| crystal | space group | lab value | method | remark | result |
|---|---|---|---|---|---|
| Pnma GeS(001) on P-4m2 InGaSb2(100) [zincblende (110)] | - | - | r2SCAN+rVV10 | - | ideal work of separation 0.357 J/m²; shortest nearest-neighbor distance across the interface 2.57 angstrom; interface dipole 0.238 eV |
| Mg3NF3(100)/Si(100) stack | - | - | r2SCAN+rVV10 | - | shortest nearest-neighbor distance across the interface 1.82 angstrom; interface dipole -2.18 eV |
| Co2Si(100)/tetragonal YSi2(001) stack | - | - | r2SCAN+rVV10 | - | ideal work of separation 4.40 J/m²; shortest nearest-neighbor distance across the interface 2.21 angstrom; V_CPD -0.461 eV |
| Aurivillius-phase barium bismuth tantalate | #139 | - | hybrid DFT (HSE06) | - | calculated bandgap energy 3.53 eV |
| film of SiS2(110) on SrO(100) | - | - | r2SCAN+rVV10 with HSE06 band edges | - | valence band offset ΔE_v (positive if lower in SrO) -1.84 eV; conduction band offset ΔE_c (positive if lower in SrO) -2.74 eV |
| Nb3S4(10-10)/Zn(0001) stack | - | - | r2SCAN+rVV10 | - | ideal work of separation 1.33 J/m²; shortest nearest-neighbor distance across the interface 2.39 angstrom; V_CPD -0.639 eV |
| CaO(100)/Sr4P2O(001) stack | - | - | r2SCAN+rVV10 | - | ideal work of separation 0.633 J/m²; shortest nearest-neighbor distance across the interface 2.55 angstrom; interface dipole -1.06 eV |
| P6422 TaSi2(10-10) on Pnnm RuSb2(010) | - | - | r2SCAN+rVV10 | - | shortest nearest-neighbor distance across the interface 2.48 angstrom; interface dipole -0.787 eV |
| LaOI on ZrSe3 | - | - | r2SCAN+rVV10 | - | interlayer binding energy per unit area 12.3 meV Å⁻²; interlayer distance 3.68 angstrom; interface dipole -0.0296 eV |
| LaBi(100)/MgF2(100) stack | - | - | r2SCAN+rVV10 | this method failed a lab check: work of separation | ideal work of separation 0.763 J/m² |
| Co2FeSi(111) deposited on Rb2PbCl6(111) | - | - | r2SCAN+rVV10 with HSE06 band edges | this method failed a lab check: a barrier's change between two metals on one substrate | barrier height Φ_Bn -0.434 eV; barrier height Φ_Bp 2.71 eV |
| Cu3Au(111) on LiGaO2(010) (β-NaFeO2 structure) | - | - | r2SCAN+rVV10 | - | interfacial distance 2.01 angstrom |
| film of RbPrSe2(0001) on InP(111)A, fit 2 | - | - | r2SCAN+rVV10 with HSE06 band edges | 4f levels left out | valence band offset ΔE_v (positive if lower in InP) 1.20 eV; conduction band offset ΔE_c (positive if lower in InP) 2.33 eV |
| Na1 Ni4 Zn8 | #139 | - | DFT (r2SCAN) | - | mean atomic volume 13.6 Å3/atom |
| Fd-3m Si(111) on Fm-3m CaTe(100) | - | - | r2SCAN+rVV10 | - | ideal work of separation 1.02 J/m²; shortest nearest-neighbor distance across the interface 2.70 angstrom; interface dipole 1.78 eV |
| Ta4AlC3(0001)/Ru(0001) stack | - | - | r2SCAN+rVV10 | - | ideal work of separation 5.78 J/m²; shortest nearest-neighbor distance across the interface 2.53 angstrom; V_CPD -0.208 eV |
| film of KPrS2(10-14) on tetragonal BaTiO3(210) | - | - | r2SCAN+rVV10 with HSE06 band edges | 4f levels left out | valence band offset ΔE_v (positive if lower in BaTiO3) 0.898 eV; conduction band offset ΔE_c (positive if lower in BaTiO3) 0.690 eV |
| 2D heterostructure Sb2Te2Se/Bi2Te3 | - | - | HSE06 with r2SCAN's spin-orbit shift | - | calculated band gap of Sb2Te2Se 0.762 eV |
| film of Bi4Si3O12(110) on AlAs(110) | - | - | r2SCAN+rVV10 with HSE06 band edges | - | valence band offset ΔE_v (positive if lower in AlAs) -2.00 eV; conduction band offset ΔE_c (positive if lower in AlAs) 0.855 eV |
| Al(110)/IrO2(100) stack, fit 2 | - | - | r2SCAN+rVV10 | - | ideal work of separation 4.46 J/m²; shortest nearest-neighbor distance across the interface 1.75 angstrom; V_CPD -2.20 eV |
| In0.1875Al0.1875Ga0.625N–GaN heterointerface grown on ZnO(0001) | - | - | HSE06 + SOC | this method failed a lab check: barrier for holes | valence band offset ΔE_v (positive if lower in GaN) -0.0257 eV |
| HoN(100)/GaAs(110) stack | - | - | r2SCAN+rVV10 | - | ideal work of separation 0.627 J/m²; shortest nearest-neighbor distance across the interface 1.98 angstrom; interface dipole -1.46 eV |
| Pnma Co2Si(001) on Fm-3m HfO2(111) | - | - | r2SCAN+rVV10 | this method failed a lab check: work of separation | ideal work of separation 0.991 J/m² |
| Ia-3 Y2O3(110) on F-43m AlP(110) | - | - | r2SCAN+rVV10 with HSE06 band edges | - | valence band offset ΔE_v (positive if lower in AlP) -2.69 eV; conduction band offset ΔE_c (positive if lower in AlP) 0.718 eV |
| TmMg(100)/Cu(100) stack | - | - | r2SCAN+rVV10 | - | ideal work of separation 2.89 J/m²; shortest nearest-neighbor distance across the interface 2.56 angstrom; V_CPD -1.42 eV |
| film of BaO(100) on BaSiO3(001) | - | - | r2SCAN+rVV10 with HSE06 band edges | - | valence band offset ΔE_v (positive if lower in BaSiO3) 1.64 eV; conduction band offset ΔE_c (positive if lower in BaSiO3) -1.59 eV |
| Cu with In in solid solution (850 K) | - | - | DFT (r2SCAN) | - | free energy of solute segregation to grain boundaries -0.528 eV; ΔE_seg (deepest site) -0.925 eV; solute relaxation volume 9.81 Å³ |
| P63/mmc MgMoN2(10-12) on Fd-3m Ge(100) | - | - | r2SCAN+rVV10 with HSE06 band edges | - | valence band offset ΔE_v (positive if lower in Ge) 0.0704 eV; conduction band offset ΔE_c (positive if lower in Ge) 0.679 eV |
| SrCaSn(001)/Si(111) stack | - | - | r2SCAN+rVV10 | - | shortest nearest-neighbor distance across the interface 2.73 angstrom |
| YB6(110)/InGaAs2(112) [zincblende (110)] stack | - | - | r2SCAN+rVV10 | this method failed a lab check: work of separation | ideal work of separation 1.35 J/m² |
| silver tetracyanoborate | #215 | - | DFT (r2SCAN) | - | magnetic moment per atom 0.00 Bohr magnetons per atom |
| Ti(0001) deposited on InP(110) | - | Ti on InP: Schottky barrier for electrons = 0.48 eV (n-type Schottky diode), Schottky barrier for holes = 0.74 eV (p-type) | r2SCAN+rVV10 with HSE06 band edges | this method failed a lab check: a barrier's change between two metals on one substrate | barrier height Φ_Bn 0.138 eV; barrier height Φ_Bp 1.24 eV |